formula, space group, theory, magnetic moment [μ_B/atom]
Zn2SiTe4, "I-42m, no. 121", r2SCAN+rVV10, 0.00